Simulation summary

[isotropic Eliashberg theory in r2SCAN] AlZr₃C₄ (space group Pm-3m): r2SCAN superconducting transition temperature from isotropic Eliashberg theory including any spin-orbit correction = 2.9 K
[DFT-r2SCAN] Pd₄Si (space group Cmmm): formation energy from the elements = -0.47 eV atom⁻¹
[r2SCAN+rVV10] ReTeSe (space group F-43m): shear modulus = 52 GPa, Young's modulus = 130 GPa
[r2SCAN+rVV10] AlCdCuS₃ (space group Cm): K0 = 79 GPa